Computed values

Task: estimate the r²SCAN+rVV10 result for polar Pca2₁ Hf$_{0.5}$Zr$_{0.5}$O$_2$ containing Ca on 3.12% of cation sites together with compensating O-site vacancies on 1.56% of O sites ((001) film at -1% biaxial strain, one quasi-random Zr16Hf15CaO63 cell, uniform polarization reversal with oxygen crossing the cation planes, through Pbcm) (remark: not checked against measurements).
Answer: ferroelectric switching barrier 148.1 meV per formula unit, end-point energy difference of the switching path (final minus initial) at fixed dopant arrangement 0.9 meV per formula unit and P$_s$ along c (ΔP/2) 65.4 μC cm⁻²

Q: What does a collision-limit estimate on ωB97M(2)//PBE0-D3(BJ) give for the gas-phase reaction HfCl3(acac) → HfCl3 + acac (acac: acetylacetonato) (remark: not checked against measurements)?
A: The log10 of an upper bound on the high-pressure rate constant in s⁻¹ at 200 °C is -38.8, the log10 of an upper bound on the high-pressure rate constant in s⁻¹ at 300 °C is -28.5 and the log10 of an upper bound on the high-pressure rate constant in s⁻¹ at 400 °C is -21.3.